We ran r2SCAN meta-GGA on an indium dopant on a gold site (In_Au) in La2AuGe (P4/mmm) (on 1 of 8 sublattice sites) and found that its electronic DOS in a window of about ±0.4 eV centered on the Fermi energy is 0.804 states/eV per atom.